## Ta5Mo4Co in P4/mmm
DFT (PBEsol) results
formation energy: -0.17 eV atom⁻¹

## Cu8Al7VO16 in R-3m
B3LYP results
formation energy: -2.34 eV atom⁻¹